Simulation summary

Within DFT (LDA), Na2O (Pn-3m) (on the lattice of Ag2O) is found to have a calculated minimum direct band gap of 0.748 eV.
Ta2LuLaO8 (C2, monoclinic) (ε_biax = +1% in the (001) plane) was studied in HSE06@PBE, where its calculated minimum direct band gap equals 6.033 eV.
Within r2SCAN+rVV10, GaB3N2Sb2 (R3m) is found to have a density of electronic states g(E) within roughly 0.2 eV on either side of the Fermi level of 0.124 states/eV per atom.
Within DFT-PBEsol, TiHfN (Pmn21, orthorhombic) is found to have a unit-cell parameter a of 3.118 Å, a unit cell dimension b of 5.144 Å, a cell parameter along the c axis of 5.068 Å, a crystal density of 9.819 g/cm3, an average nearest-neighbor distance ⟨dNN⟩ of 2.122 Å and a smallest first-neighbour distance of hafnium of 2.200 Å.
Bi2MoWI2 (P-6m2, hexagonal) was studied in rev-vdW-DF2, where its cell volume per atom equals 25.4 Å^3/atom.
w-boron nitride (ε_biax = +1.2% in the (0001) plane) was studied in DFT-PBE, where its strain-induced change in total energy equals 4.840 meV atom⁻¹ and its mean in-plane stress σ∥ (positive = tensile) equals 11.93 GPa.
PbKCO3F (P-6m2, hexagonal) was studied in vdW-DF-cx, where its calculated electronic band gap equals 3.24 eV.
A two-dimensional (2D) nanosheet of FePTe3 (εyy = +4%, other strain components zero, y in-plane and ⊥ shortest lattice vector) was studied in WC, where its work function φ equals 4.73 eV.
HgCa2Sb (Fm-3m, cubic) was studied in DFT (LDA), where its formation enthalpy equals -0.85 eV/atom.
VZr6Te2 (P-62m, hexagonal) was studied in DFT-PBE, where its formation enthalpy equals -0.44 eV/atom.
Within DFT-PBEsol, Hf4ZrN5 (R-3m) (at 5 GPa) is found to have a relative volume variation of -1.670 %.
Within DFT-PBEsol, VGeO4 (Cmmm, orthorhombic) is found to have a density of electronic states g(E) within roughly 0.2 eV on either side of the Fermi level of 0.500 states/eV per atom, a spin polarization near the Fermi level of 89.67 % and a highest spin moment of any atom of 0.948 μ_B.